Calculated properties

We ran r2SCAN meta-GGA on Cs5KAsI3 [#156] and found that its formation energy per atom is -1.15 eV atom⁻¹.